Simulation summary

We ran DFT-r2SCAN on Hf2CuSi4 (Cmcm) and found that its R(450 nm) is 52 %, its R(550 nm) is 53 %, its R(633 nm) is 54 % and its R(650 nm) is 54 %.